Task: estimate the a learned potential result for Tb<sub>2</sub>Mg<sub>3</sub>Ni<sub>3</sub> [Cmmm].
Answer: MLIP-relaxed energy of the most stable alternative polymorph from a structure search relative to the MLIP-relaxed crystal -47 meV per atom